At the r2SCAN+rVV10//rev-vdW-DF2 level, the reaction 1/2 [ScI3]2(g) + 4 SiCl4(g) + 7/2 H2(g) → ScSi(s) + 3 SiCl3I(g) + 7 HCl(g) (remark: this method missed its lab check, putting depositions too far uphill) shows a ΔE<sub>elec</sub> of reaction of 7.20 eV, a reaction free energy at 200 °C with each gas at 1 bar of 5.52 eV, a reaction free energy at 300 °C with each gas at 1 bar of 5.17 eV and a reaction free energy at 400 °C with each gas at 1 bar of 4.83 eV.

According to RPBE//rev-vdW-DF2, the reaction Co(iPr-amd)2(g) + 2 SiCl4(g) + H2(g) → CoSi2(s) + 6 C2H4(g) + 4 HCN(g) + 8 HCl(g) (iPr-amd: N,N'-diisopropylacetamidinate) (remark: this method missed its lab check, putting depositions too far uphill) has a ΔE<sub>elec</sub> of reaction of 13.16 eV, a reaction free energy at 200 °C with each gas at 1 bar of 1.20 eV, a reaction free energy at 300 °C with each gas at 1 bar of -0.98 eV and a reaction free energy at 400 °C with each gas at 1 bar of -3.15 eV.